Simulation summary

ZrGe7O16 [I-4] was studied in hybrid DFT (HSE06), where its mean atomic volume equals 18.0 Å^3/atom.
Mo3Nb2O14 [C2] was studied in hybrid DFT (HSE06), where its mean atomic volume equals 21.7 Å^3/atom.
SnCo2Lu [Fm-3m] was studied in DFT (r2SCAN), where its mean atomic volume equals 16.1 Å^3/atom.
Within DFT (r2SCAN), YDy3Se6 [R-3] is found to have a mean atomic volume of 29.1 Å^3/atom.
Within DFT (r2SCAN), HfTi2PbC2 [P63/mmc] is found to have a mean atomic volume of 14.5 Å^3/atom.
TaO2F (tantalum dioxide fluoride) [P-6m2] was studied in DFT (r2SCAN), where its mean atomic volume equals 16.3 Å^3/atom.
In8Se7S5 [Imm2] was studied in r²SCAN+rVV10, where its mean atomic volume equals 26.3 Å^3/atom.
Within r²SCAN+D4, Bi(OH)2F [P21/m] is found to have a mean atomic volume of 10.7 Å^3/atom.
Al5Na3Se8 [P422] was studied in DFT (r2SCAN), where its mean atomic volume equals 23.4 Å^3/atom.
Hf20CsHTe8 [Pm] was studied in r²SCAN+rVV10, where its mean atomic volume equals 27.6 Å^3/atom.
Ti2VOs3 [P-3m1] was studied in DFT (r2SCAN), where its mean atomic volume equals 14.2 Å^3/atom.
Within r²SCAN+rVV10, In3Te2 [P-3m1] (spin-paired calculation) is found to have a mean atomic volume of 31.8 Å^3/atom.
Within DFT (r2SCAN), BeSi2As2 [I-4m2] is found to have a mean atomic volume of 19.2 Å^3/atom.
Within DFT (r2SCAN), CsTa14Si14N35 [P3] is found to have a mean atomic volume of 13.1 Å^3/atom.
Within DFT (r2SCAN), WYSi [P4/nmm] is found to have a mean atomic volume of 19.4 Å^3/atom.
W2NbRbO9 [Cmm2] was studied in DFT (r2SCAN), where its mean atomic volume equals 14.4 Å^3/atom.